Computed values

Titanium-site iron in TiMoN2 in P6_3/mmc (1 in 8) was studied in GGA-PBEsol, where its electronic density of states near the Fermi level (within about 0.4 eV) equals 0.438 states/eV per atom, its spin polarisation of the electronic states near the Fermi level equals 6.56 %, its total spin magnetic moment of the cell equals 0.991 μB and its largest atomic spin magnetic moment equals 1.481 μB.
Within r2SCAN+SOC, yttrium-site lanthanum in cubic Laves phase yttrium dialuminide (1 in 8) (remark: doubtful) is found to have an electronic density of states near the Fermi level (within about 0.4 eV) of 0.462 states/eV per atom.